Calculated properties

rVV10 gives ZrPt2SSe5 (P3m1) a frequency of the lowest Γ-point optical mode (negative values denote imaginary frequencies) of 25.68 1/cm.
DFT (PBEsol) gives orthorhombic Ni4YSi (Cmmm, No. 65) a frequency of the lowest Γ-point optical mode (negative values denote imaginary frequencies) of 112.2 1/cm.
r2SCAN meta-GGA predicts that monoclinic ScAcK2Se4 (P2/m, No. 10) has a frequency of the lowest Γ-point optical mode (negative values denote imaginary frequencies) of 61.79 1/cm, a direction-averaged optical dielectric constant of 5.135 and an orientationally averaged refractive index in the long-wavelength limit of 2.266.
r2SCAN meta-GGA gives rhombohedral Ga3In2P2As3 (R3m, No. 160) a frequency of the lowest Γ-point optical mode (negative values denote imaginary frequencies) of 39.59 1/cm, a κl,avg (300 K) of 18.70 W/(m·K), a phonon thermal conductivity perpendicular to the c-axis at 300 K of 21.44 W/(m·K) and an average lattice thermal conductivity of the isotopically pure crystal at 300 K of 18.91 W/(m·K).
r²SCAN+D3(BJ) predicts that AsCl2Br (P1) has a frequency of the lowest Γ-point optical mode (negative values denote imaginary frequencies) of 48.37 1/cm.
DFT (PBEsol) gives orthorhombic Ti3ZrN2 (Imma, No. 74) (8 GPa) a frequency of the lowest Γ-point optical mode (negative values denote imaginary frequencies) of 62.92 1/cm.
SOGGA11 predicts that tetragonal In5PAs4 (I-4m2, No. 119) has a frequency of the lowest Γ-point optical mode (negative values denote imaginary frequencies) of 24.95 1/cm.
PET-OMat-S (machine-learned potential) gives Sc2InAlN4 (P2/m) a frequency of the lowest Γ-point optical mode (negative values denote imaginary frequencies) of 134.1 1/cm.